At the r2SCAN+U level, NiMnF6 (R-3, rhombohedral) (temperature: 300) (remark: without scattering by spins) shows a largest principal value of the r2SCAN+U BTE lattice thermal conductivity tensor at room temperature of 12.04 W/(m K), a directionally averaged isotopically pure lattice thermal conductivity κ_lat at room temperature from the Boltzmann transport equation with r²SCAN+U of 9.70 W/(m K), a BTE-calculated LTC along the a axis at room temperature using r2SCAN+U of 8.48 W/(m K), a r2SCAN+U phonon thermal conductivity in the b direction at room temperature from the Boltzmann transport equation of 8.48 W/(m K) and a κph ∥ c (300 K, BTE, r2SCAN with Hubbard U) of 12.04 W/(m K).